Simulation summary

Q: What does HSE06 give for a Si vacancy with added 2 H near the interface of SiO2 on 4H-SiC(11-20) (2.3 Å into the 4H-SiC from interface 1) (remark: one site in one model)?
A: The total spin moment in charge state -1 is 1 Bohr magnetons and the Hirshfeld spin population of the most spin-polarized atom, C, charge state -1 is 0.56 Bohr magnetons.